Within HSE06, tetragonal B4P3As [I-42m, no. 121] is found to have a calculated energy band gap of 1.91 eV.
The (010) face of monoclinic Cu2Ag2TeO6 [C2/m, no. 12] (thickness t = 13.2 Å) was studied in r2SCAN (remark: not the ground state), where its calculated energy band gap equals 0.22 eV.
Within HSE06, a (10-10) film of CaAg2In (about 8 Å thick (on the ordered crystal's own axes), with Cd for the outermost Ag) is found to have a calculated energy band gap of 0.00 eV.
The (010) surface of monoclinic FeAsO4 [P21/c] (12.2 Å film) was studied in PBEsol (remark: not the ground state), where its calculated energy band gap equals 0.48 eV.